DFT results

Compound, Case, Theory, Remark, Result
reaction SiI3* → SiI2* + I* on Si-terminated ZrSi2(021) (axes c < a < b), -, RPBE//rev-vdW-DF2, "no saddle, as the path falls straight to the products; the top lies below the separated reactants or products", peak energy of the proposed reaction pathway with respect to the adsorbed reactant -0.04 eV
the reaction CHCHCCCH* → CHCHC* + CHC* on Ni/Si-terminated NiSi(111), -, r2SCAN+rVV10//rev-vdW-DF2, the same calculation in rev-vdW-DF2 missed its lab check; no saddle was found on the path, peak energy of the proposed reaction pathway with respect to the adsorbed reactant 1.69 eV
C6* (chain) → CCCCC* + C* on Si-terminated NiSi2(111), chain-C6: a chain of bare carbon atoms, optB88-vdW//rev-vdW-DF2, "the same calculation in rev-vdW-DF2 missed its lab check; the surface itself rearranges; no saddle, and the path may rise further; the top lies below the separated reactants or products", peak energy of the proposed reaction pathway with respect to the adsorbed reactant 1.68 eV
SiO* → O* + Si* on Si-precovered Ru(0001) (15.7 Si atoms/nm²), 1.02 nm² surface supercell, rev-vdW-DF2, "this method missed its lab check on clean surfaces' barriers; the layer is metastable; a lower path, on which other bonds change too, may exist; no saddle was found on the path", "peak energy of the proposed reaction pathway with respect to the adsorbed reactant 0.88 eV; peak energy of the proposed pathway relative to the adsorbed products at infinite separation 0.60 eV; E_max(proposed path) − E(gas-phase reactant) -1.82 eV; highest energy along the proposed pathway minus the clean-surface value, both relative to the gas phase 0.39 eV"
dissociation step SiFN(CH3)2(a) → N(CH3)2(a) + SiF(a) on the Si-terminated (10-11) slab of hexagonal MoSi2, -, RPBE//rev-vdW-DF2, no saddle was found on the path, peak energy of the proposed reaction pathway with respect to the adsorbed reactant 0.43 eV
dissociation of adsorbed Al(CH3CH(CH2)CH3)(acac) into adsorbed Al(CH3CH(CH2)CH3) and adsorbed acac on the Al/Rh-terminated RhAl(110) surface, acac: acetylacetonate, RPBE//rev-vdW-DF2, no saddle was found on the path, peak energy of the proposed reaction pathway with respect to the adsorbed reactant 1.27 eV
SiCl2I2* → SiClI2* + Cl* on Si-terminated TiSi(210) (b < c < a), -, r2SCAN+rVV10//rev-vdW-DF2, the same calculation in rev-vdW-DF2 missed its lab check; an adsorbate has partly split; it probably has a faster way to split; no saddle was found on the path, peak energy of the proposed reaction pathway with respect to the adsorbed reactant 0.28 eV
Mo(321): P2* → 2 P*, -, optB88-vdW//rev-vdW-DF2, "the same calculation in rev-vdW-DF2 missed its lab check; no saddle, as the path falls straight to the products", peak energy of the proposed reaction pathway with respect to the adsorbed reactant 0.15 eV
the reaction Rh(PF3)* → Rh* + PF3* on Rh(111) precovered with 3.0 PF3 per nm², 1.01 nm² cell, optB88-vdW//rev-vdW-DF2, "the same calculation in rev-vdW-DF2 missed its lab check on clean surfaces' barriers; the layer rearranges into a higher form than its reference, and a lower one may exist; no saddle, and the path may rise further", peak energy of the proposed reaction pathway with respect to the adsorbed reactant 0.42 eV; peak energy of the proposed pathway relative to the adsorbed products at infinite separation 0.52 eV
the reaction CH2OH* → CHOH* + H* on Ir(211), -, RPBE//rev-vdW-DF2, "no saddle, as the path falls straight to the products", peak energy of the proposed reaction pathway with respect to the adsorbed reactant 0.13 eV
Al(CH3)* dissociation into Al* and CH3* on W(110), -, rev-vdW-DF2, "this method missed its lab check; no saddle, as the path falls straight to the products", peak energy of the proposed reaction pathway with respect to the adsorbed reactant 0.64 eV
"SiClN(CH3)2* -> SiN(CH3)2* + Cl* on RhSi(011) with the MnP structure, Si-terminated, in the b < a < c setting", -, optB88-vdW//rev-vdW-DF2, "the same calculation in rev-vdW-DF2 missed its lab check; no saddle, as the path falls straight to the products", peak energy of the proposed reaction pathway with respect to the adsorbed reactant 0.39 eV